(40-1) C4H5LiO2 surface [C2/c], terminated by H (out of H2C), with HC (out of H2C) and LiH2C2O beneath
functional: r2SCAN+rVV10
surface energy σ: 0.15 J m-2

(001) Ta2VC2 surface [C2/m], V-terminated, with TaC beneath
functional: r2SCAN
surface energy σ: 2.86 J m-2

Ba2Sn [Pnma], (100) surface, ending in Ba over Ba
functional: r2SCAN
surface energy σ: 0.55 J m-2

(101) Y11Sn10 surface [I4/mmm], terminated by 2 Sn, with Y beneath
functional: r2SCAN
surface energy σ: 0.95 J m-2

orthorhombic CsPbBr3 [Pnma], (101) surface, ending in Br over Cs
functional: r2SCAN+rVV10
surface energy σ: 0.22 J m-2

(100) CuNiV4O12 surface [C2], terminated by 4 O, with 2 V and O beneath
functional: r2SCAN+U
surface energy σ: 0.48 J m-2

(10-11) C14 TaCo2 surface, terminated by a half-occupied layer of Co, with 2 Co beneath
functional: r2SCAN
surface energy σ: 2.89 J m-2

(110) rock-salt titanium(IV) carbide surface [Fm-3m], terminated by a half-occupied layer of TiC, with TiC beneath
functional: r2SCAN
surface energy σ: 2.83 J m-2
experimental value: TiC (Fm-3m): mean surface energy = 1.19 J/m² (polycrystal)